indium gallium aluminum nitride InGaAl2N4 (P3m1), (1,1) superlattice by PBE0@PBE → calculated band gap 3.18 eV
ordered In0.5Ga0.5S, free-standing 2D crystal, bilayer, 0° twist, S at the hollow site by hybrid DFT (HSE06) (remark: doubtful) → electron affinity 3.86 eV
ordered GaSe0.5S0.5, free-standing 2D crystal, bilayer, 180° twist, S on top of Ga by PBE+D3(BJ) → calculated smallest direct gap 1.752 eV
cobalt bromide CoBr2, free-standing 2D crystal by vdW-DF2 → largest spin moment on one atom 2.504 μB
TiSnSe4 (P2221), 2 + 2 superlattice by SevenNet-l3i5 (machine-learned potential) → bulk modulus 10 GPa
Ba3SrSb2 (Immm) by DFT (r2SCAN) (remark: doubtful: it includes the strain energy of another functional's geometry) → energy of formation -1.06 eV/atom
lithium scandium selenide LiScSe2 (P-6m2) by PET-MAD-S 1.6 (machine-learned potential) → energy of formation -1.65 eV/atom
Pb4C2SiGe (Pm), (1,1) superlattice by PET-MAD-S 1.6 (machine-learned potential) → volume 24.8 Å³/atom
CoNiSi2Ge2 (P4/mmm), (2,2) superlattice by DFT-PBEsol → density 6.415 g/cm³, mean distance to the nearest neighbour 2.361 Å, lattice constant a 3.875 Å, lattice constant c 11.00 Å, mean distance from Si to its 10 nearest neighbours 2.565 Å, mean distance from Ge to its 10 nearest neighbours 2.628 Å
TaNbCN (Pmm2), (2,2) superlattice by MACE-MPA-0 (machine-learned potential) → energy of formation -0.64 eV/atom
magnesium iodide MgI2, free-standing 2D crystal by hybrid DFT (HSE06) → ionization energy 7.02 eV
magnesium lanthanum scandium oxide MgLaScO4 (P4/nmm), (2,2) superlattice by DFT (r2SCAN) → hole mass (harmonic mean over directions) 2.070 m_e